Computed values

H1 O12 P4 Tb1 (P21/c, No. 14) was studied in DFT (r2SCAN), where its mean electron effective mass equals 0.56 electron masses. Cl3 I2 Pu2 (C2/m, No. 12) was studied in r²SCAN+rVV10, where its mean electron effective mass equals 21.00 electron masses. Sr4Bi2S (I4/mmm) was studied in r²SCAN+rVV10, where its mean electron effective mass equals 0.12 electron masses. H2 In1 Rb1 (Pnma, No. 62) was studied in DFT (r2SCAN), where its mean electron effective mass equals 0.26 electron masses. Within r²SCAN+rVV10, C6H7NS (P-1, No. 2) is found to have a mean electron effective mass of 4.30 electron masses. Ba1 Cu1 S1 Sc1 Te2 (Cmcm, No. 63) was studied in r²SCAN+rVV10, where its mean electron effective mass equals 0.48 electron masses. Br6 Mg1 Pm1 Tl1 (P-31c, No. 163) was studied in r²SCAN+rVV10, where its mean electron effective mass equals 1.20 electron masses. Be1 Cs1 Sc1 Te3 (Cmcm, No. 63) was studied in r²SCAN+rVV10, where its mean electron effective mass equals 0.71 electron masses. Within DFT (r2SCAN), O8 S2 Tl1 Y1 (P-3m1, No. 164) is found to have a mean electron effective mass of 0.65 electron masses. Within DFT (r2SCAN), Ac2 I1 K1 O8 (P2/m, No. 10) is found to have a mean electron effective mass of 0.78 electron masses. Li3CeSb2 (P-3m1) was studied in DFT (r2SCAN), where its mean electron effective mass equals 0.41 electron masses. C7 Cl1 F4 N1 (Pca21, No. 29) was studied in r²SCAN+rVV10, where its mean electron effective mass equals 3.90 electron masses. Within r²SCAN+U, O4 Pu1 U1 (R-3m, No. 166) is found to have a mean electron effective mass of 6.30 electron masses. Al1 Ga1 S3 (P21/m, No. 11) was studied in r²SCAN+rVV10, where its mean electron effective mass equals 0.51 electron masses. Within r²SCAN+rVV10, Au2 Cs2 P2 S6 (C2/m, No. 12) is found to have a mean electron effective mass of 0.39 electron masses. Li8 Sb2 Te1 (Immm, No. 71) was studied in DFT (r2SCAN), where its mean electron effective mass equals 0.39 electron masses. B3 O8 Rb2 Sb1 (P21/c, No. 14) was studied in DFT (r2SCAN), where its mean electron effective mass equals 0.69 electron masses. RbAgNpTe3 (Cmcm) was studied in r²SCAN+rVV10, where its mean electron effective mass equals 5.40 electron masses. Al2 Np2 O5 (P4/mmm, No. 123) was studied in DFT (r2SCAN), where its mean electron effective mass equals 7.10 electron masses. LiSO3Cl (C2/m) was studied in r²SCAN+rVV10, where its mean electron effective mass equals 1.50 electron masses. Within r²SCAN+rVV10, As1 Br1 Cl6 Cs2 (Fm-3m, No. 225) is found to have a mean electron effective mass of 0.21 electron masses. Ag2 S4 Sn1 Ti1 (Pmn21, No. 31) was studied in DFT (r2SCAN), where its mean electron effective mass equals 1.40 electron masses. F4 Li1 Mg1 Na1 (Imma, No. 74) was studied in DFT (r2SCAN), where its mean electron effective mass equals 0.64 electron masses. NASICON-type AgHf2(PO4)3 was studied in DFT (r2SCAN), where its mean electron effective mass equals 0.79 electron masses. samarium(III) bromide (Cmcm, No. 63) was studied in r²SCAN+rVV10, where its mean electron effective mass equals 1.10 electron masses. Within DFT (r2SCAN), BZBP (Pmn21, No. 31) is found to have a mean electron effective mass of 0.60 electron masses. Cl2 K1 Na1 (R-3m, No. 166) was studied in r²SCAN+rVV10, where its mean electron effective mass equals 0.43 electron masses. Within DFT (r2SCAN), sodium tetrafluoroaluminate (P21/c, No. 14) is found to have a mean electron effective mass of 0.57 electron masses. Within r²SCAN+rVV10, Br4 In1 Y1 (C2/m, No. 12) is found to have a mean electron effective mass of 0.96 electron masses. Fr2 I6 Li1 Pm1 (Fm-3m, No. 225) was studied in r²SCAN+rVV10, where its mean electron effective mass equals 1.20 electron masses. Within DFT (r2SCAN), Co2 Nb1 Si2 V1 (Pm, No. 6) is found to have a mean electron effective mass of 0.42 electron masses. Within r²SCAN+U+rVV10, Au1 Cl6 Cs2 Mn1 (I4/mmm, No. 139) is found to have a mean electron effective mass of 0.56 electron masses.